First-principles data

formula	system	functional	remark	result
Al in place of Hf paired with a vacancy of O at the 180° domain wall on (010) in polar orthorhombic (Pca21) HfO2	with the tetragonal pattern reversed and the polar layers in register, which is locally Pbca, charge +1, defect at (0, 0, 0) and (0.25, -0.25, -0.25) of the non-polar parent's cell, 3-fold O site, one defect per 53 Å² of wall, wall moving with oxygen crossing the cation plane	r2SCAN+rVV10	not checked against measurements; a well on the path isn't counted; uncorrected for its images' field, which can attract the wall	overall activation energy for the domain wall to cross the defect, easier direction 1.046 eV; overall barrier to wall passage through the defect, higher-barrier direction 1.781 eV
Al in place of Hf paired with a vacancy of O at the 180° domain wall on (010) in polar orthorhombic (Pca21) Hf0.5Zr0.5O2	with the tetragonal pattern kept and the polar layers in register, cations ordered in planes that alternate along c, charge +1, defect at (0, 0, 0) and (-0.25, -0.25, -0.25) of the non-polar parent's cell, 3-fold O site, one defect per 53 Å² of wall, wall moving with oxygen staying in its cation tetrahedron	PBEsol on r2SCAN+rVV10 geometries	not checked against measurements; the defect partly reverses its neighbours; the wall slides freely from some places; only estimated from the clean wall's barrier; uncorrected for its images' field, which can attract the wall	overall activation energy for the domain wall to cross the defect, easier direction 0.970 eV; overall barrier to wall passage through the defect, higher-barrier direction 1.608 eV
two Sc atoms substituting for Al, paired, at the 180° domain wall on (21-30) in wurtzite AlN	an IDB* with a kink every 2½ cells, whose step moves those kinks, charge 0, defect at (0.333, 0.667, 0) and (-0.333, 0.333, -0.5) of the non-polar parent's cell, one defect per 82 Å² of wall	r2SCAN+rVV10	not checked against measurements	overall activation energy for the domain wall to cross the defect, easier direction 1.223 eV; overall barrier to wall passage through the defect, higher-barrier direction 1.223 eV; energy barrier for moving the defect-free domain wall over the same wall area 1.025 eV
a vacancy of O at the 180° domain wall on (010) in polar orthorhombic (Pca21) HfO2	with the tetragonal pattern kept and the polar layers in register, at -1% biaxial strain across the polar axis, charge +2, defect at (0.25, 0.75, 0.25) of the non-polar parent's cell, 3-fold O site, one defect per 53 Å² of wall, wall moving with oxygen staying in its cation tetrahedron	PBEsol on r2SCAN+rVV10 geometries	not checked against measurements; the wall slides freely from some places; uncorrected for its images' field, which can attract the wall	overall activation energy for the domain wall to cross the defect, easier direction 0.773 eV; overall barrier to wall passage through the defect, higher-barrier direction 0.794 eV